Simulation summary

crystal, symmetry, case, method, remark, electron effective mass [m_e]
LiLa2O3H, Immm, under +3% shear between [100] and [010], DFT (PBEsol), -, 0.62
NaLiZnTe2, P3m1, -, r2SCAN meta-GGA, -, 0.15
C8H7AsO2, P21, -, r2SCAN+D3(BJ), -, 2.75
CsAlS2, R-3m, -, DFT (PBEsol), -, 0.43
C4H6Cl10Si4, P-1, -, r2SCAN+D3(BJ), -, 0.86
C10H4Br2N4S4, P21/c, -, r2SCAN+D3(BJ), -, 1.74
Mo3S4Se2, Cm, +3% biaxial strain in the (001) plane, r2SCAN+D3(BJ), doubtful, 0.66
C2H4N2S2, P21/c, at a pressure of 2 GPa, vdW-DF2, -, 1.70